Simulation summary

With PET-OMat-S (machine-learned potential), we obtain for AlIn2GaPAs3 (Pm) an E_mix (ref. In3GaPAs3 and Al3GaPAs3, both Pm) of 6.372 meV/atom.